Calculated properties

a (11-20)-oriented Hf<sub>3</sub>CoIrCuInSb<sub>2</sub> surface [#156] (ISPIN = 1) was studied in DFT (r2SCAN), where its electron work function equals 4.12 eV.

Within DFT (r2SCAN), a (114)-oriented ZrZnGa<sub>2</sub> surface [#139] is found to have an electron work function of 4.10 eV.

The (110) surface of Cu7Ag [Pmmm] was studied in DFT (r2SCAN), where its electron work function equals 4.73 eV.

Within DFT (r2SCAN), the (112) surface of LaCu4P3 [P4/nmm] is found to have an electron work function of 4.21 eV.

a (10-12)-oriented Ti<sub>2</sub>InN MAX phase surface was studied in DFT (r2SCAN), where its electron work function equals 3.53 eV.

Within r2SCAN+rVV10, a (001)-oriented K<sub>2</sub>Co<sub>3</sub>Ga<sub>13</sub> surface [#51] (ISPIN = 1) is found to have an electron work function of 1.81 eV.

Within DFT (r2SCAN), the (110) surface of TiW4 [I4/mmm] is found to have an electron work function of 4.81 eV.

a (110)-oriented MgIn<sub>2</sub> surface [#139] was studied in r2SCAN+rVV10, where its electron work function equals 3.96 eV.